Computed values

Q: What does DFT (PBEsol) give for the band of the rock of CH3 bonded to Si (mixed with the antisymmetric Si-C stretch of CH3 bonded to Si; motion of the slab's own bonds; the 3rd highest in wavenumber of 3 such; 2 modes per cell) at the reacting site after the step O-H* + SiMe3(NMe2) → O-SiMe3* + HNMe2 on α-quartz SiO2(10-10) slab with vicinal silanols at 7.6 per nm² (1.3 nm² cell) (remark: not checked against measurements; the product may have lower forms; less sure, as it couples to atoms that were held; rough, from few k-points)?
A: The IR band intensity per simulation cell (sum over both field directions parallel to the surface) is 63 km/mol.